{"formula": "clean (0001) surface of ruthenium", "case": "reaction Hf(OtBu)4 → C16H35HfO4* + H* (by C-H scission; Hf(OtBu)4 = tetrakis(tert-butoxo)hafnium) at a full inhibitor layer of pyridine (bound by pyridine → pyridine*; 2.5 per nm²), less one molecule per cell,, 1.57 nm² cell, gas at 10 Pa", "xc": "transition-state theory on rev-vdW-DF2//r2SCAN+rVV10", "remark": "not checked against measurements; with estimated vibrations", "Arrhenius activation energy of the reaction from the adsorbed state (250 °C) [eV]": 0.62, "log10 of the rate constant of the reaction from the adsorbed state in s⁻¹ (250 °C)": 6.7, "log10 of the reverse rate constant in s⁻¹ (250 °C)": 3.2, "log10 of the reaction probability per collision (250 °C)": -7.6}
{"formula": "amorphous Al2O3 with 7.2 OH per nm²", "case": "reaction [C2H3O2]* + AlMe3 → Me* + [C2H3O2]AlMe2* (AlMe3 = trimethylaluminium) at a full inhibitor layer of acetic acid (bound by AcOH + OH* → C2H3O2* + H2O; 5.4 per nm²), 1.11 nm² cell", "xc": "optB88-vdW//r2SCAN+rVV10", "remark": "not checked against measurements; one patch of a glass that a learned potential made; the reference layer relaxed to a lower form; the slab has a lower form", "reaction energy (from the separated reactants to the adsorbed products) [eV]": 0.27}
{"formula": "gas-phase ion-pair formation e⁻ + Ge(CH2Ph)Cl3 → Ge(CH2Ph)Cl2⁺ + Cl⁻ + e⁻", "xc": "ωB97M-V//ωB97X-D3(BJ)", "remark": "not checked against measurements", "thermochemical threshold energy at 0 K [eV]": 7.71}
{"formula": "Nb", "sg": "Im-3m", "case": "free-standing 0.99 nm diameter [111] nanowire, 12 atoms per repeat, 300 K, current along the wire", "xc": "PBEsol + non-self-consistent spin-orbit coupling on rescaled r2SCAN geometries", "remark": "not checked against measurements; the relaxation wasn't fully converged; functionals differ widely on its moments", "ballistic conductance (Fermi level shifted by -0.2 eV) [G₀]": 8.51, "ballistic conductance (Fermi level shifted by -0.1 eV) [G₀]": 12.1, "ballistic conductance (Fermi level shifted by +0.1 eV) [G₀]": 9.21, "ballistic conductance (Fermi level shifted by +0.2 eV) [G₀]": 10.4}
{"formula": "the reaction MoO2Cl2* → MoOCl2* + O* on Si-terminated tetragonal MoSi2(112) precovered with 7.3 H per nm²", "case": "1.24 nm² cell", "xc": "rev-vdW-DF2", "remark": "this method missed its lab check on clean surfaces' barriers; the surface itself rearranges; the layer rearranges into a higher form than its reference, and a lower one may exist", "energy of the transition state relative to the gas-phase reactant [eV]": -2.23}
{"formula": "non-crystalline TiO2 with 4.1 surface OH groups per square nanometer", "case": "reaction O-H* + Ru(EtCp)2 → O-Ru(EtCp)* + EtCpH (Ru(EtCp)2 = bis(ethylcyclopentadienyl)ruthenium) at a full inhibitor layer of acetic acid (bound by AcOH + OH* → C2H3O2* + H2O; 4.1 per nm²), less one molecule per cell,, 1.46 nm² cell", "xc": "r2SCAN+rVV10", "remark": "not checked against measurements; an unconfirmed saddle; one patch of a glass that a learned potential made", "transition-state energy (relative to the separated reactants) [eV]": 1.03, "activation barrier (from the adsorbed state) [eV]": 2.14, "shift of the transition-state energy by the inhibitor (inhibited less uninhibited surface, each at its best site) [eV]": 0.63}
{"formula": "methylated a-SiO2 (SiOCH model) with 2.8 Si-CH3 and 1.4 OH per nm²", "case": "reaction CF3C2H4SH → C3H4F3S* + H* (by S-H scission, opening one of the surface's Si-O bonds), 1.45 nm² cell, gas at 10 Pa", "xc": "transition-state theory on ωB97M-V//r2SCAN+rVV10", "remark": "r2SCAN+rVV10 missed its lab check on sticking probabilities; one patch of a glass that a learned potential made; the product can fall back, so it assumes a further step that takes 1 s; the slab may have a lower form; with estimated vibrations", "log10 of the net rate per site in s⁻¹, ignoring competing reactions (150 °C)": -17.4, "log10 of the net rate per site in s⁻¹, ignoring competing reactions (250 °C)": -16.8, "log10 of the net rate per site in s⁻¹, ignoring competing reactions (350 °C)": -16.5, "log10 of the net rate per site in s⁻¹, ignoring competing reactions (450 °C)": -16.2}
{"formula": "dissociation of adsorbed SiH4 to adsorbed SiH3 and H on Sc/Si-terminated ScSi(010) (unit cell with c < a < b)", "xc": "r2SCAN+rVV10//rev-vdW-DF2", "remark": "not checked against measurements", "reaction energy (each species adsorbed separately) [eV]": -0.27}
{"formula": "wurtzite AlN", "sg": "P63mc", "case": "O on N's site next to interstitial H, charge +1, spin 1/2, about Cs symmetry", "xc": "r2SCAN on HSE06 geometries", "remark": "this charge is never the stable one", "net spin on all the Al atoms [electrons]": 0.07, "net spin on all the H atoms [electrons]": 0.51, "net spin on all the N atoms [electrons]": 0.40, "net spin on all the O atoms [electrons]": 0.02}
{"formula": "bixbyite In2O3", "sg": "Ia-3", "case": "N on O's site next to Zr on In's site, charge 0, on the In site with 6 O at 2.13 to 2.23 Å", "xc": "r²SCAN", "remark": "such values missed their lab check", "initial-state O 1s binding-energy shift from the perfect crystal (mean over 2 atoms 2.3 Å from the defect's centre) [eV]": -0.14, "initial-state O 1s binding-energy shift from the perfect crystal (one atom 2.5 Å from the defect's centre) [eV]": 0.06, "initial-state O 1s binding-energy shift from the perfect crystal (one atom 2.7 Å from the defect's centre) [eV]": 0.06, "initial-state O 1s binding-energy shift from the perfect crystal (one atom 3.0 Å from the defect's centre) [eV]": 0.06, "initial-state O 1s binding-energy shift from the perfect crystal (one atom 3.2 Å from the defect's centre) [eV]": -0.18, "initial-state O 1s binding-energy shift from the perfect crystal (one atom 3.4 Å from the defect's centre) [eV]": -0.12}
{"formula": "(100)-oriented MgO with a clean surface", "case": "ligand transfer O* + NbF5 → O-NbF4* + F*, which hands F to a top Mg atom (originally bonded to 5 O), 1.41 nm² cell", "xc": "r2SCAN+rVV10", "remark": "not checked against measurements; other bonds change too", "reaction energy (from the separated reactants to the product, at the best site found) [eV]": -4.08}
{"formula": "reaction Ti(CH3CH(CH3)OH)(CH3CH(CH3)O)3(NH)* → Ti(CH3CH(CH3)O)3(NH)* + CH3CH(CH3)OH* on N/Ti-terminated TiN(100)", "xc": "rev-vdW-DF2", "remark": "this method puts whole depositions too far uphill", "reaction energy (each species adsorbed separately) [eV]": -0.10}
{"formula": "aqueous conversion of [Cu(OH)3(H2O)] (square planar, singlet) to [CuO(OH)(H2O)3] (square pyramidal, triplet)", "case": "balanced by liquid water", "xc": "LC-ωPBE-D3(BJ)/SMD//B3LYP-D4 with no outer waters", "remark": "not checked against measurements", "standard Gibbs energy change at 25 °C [kJ/mol]": 33.9}
{"formula": "Si0.5Ge0.5(100)-(2×1), with one Cl on each dimer atom", "case": "reaction Cl* + Si2H6 → SiH3* + SiH3Cl, 1.22 nm² cell", "xc": "r2SCAN+rVV10", "remark": "this method missed its lab check on barriers; one random arrangement of the alloy", "transition-state energy (relative to the separated reactants) [eV]": 1.52}
{"formula": "Co_Ru at the Σ3 (112)[1-10] STGB in CsCl-type RuAl", "case": "one solute atom per 0.87 nm²", "xc": "PBEsol", "remark": "not checked against measurements", "Rice-Wang change in the work of separation per solute atom (negative if embrittling) (solute at its most stable site on either fracture surface) [eV]": -0.22}
{"formula": "[Si(H3SiO4)2(OH)2](aq)", "case": "tetrahedral, singlet, ligand bound by 2 O, protonated at O ×6; ligand, in any protonation state: silicate", "xc": "ωB97M-V/SMD//B3LYP-D4 with no outer waters", "Wiberg bond order from Si to the ligand's O": 0.70, "Wiberg bond order from Si to hydroxide": 0.77}